First-principles data

Compound; System; Theory; Remark; ¹⁷O C_Q [MHz]
amorphous InGaZnO4 generated with a cooling rate of 270 K/ps; O atom (bonded to 1 In, 1 Ga and 1 Zn at 1.83 to 2.07 Å) (the lower in coupling of 2 such), sample 1, generated by quenching, no defect introduced; r²SCAN with semicore states; "such values missed their lab check; a learned potential made the glass"; -5.72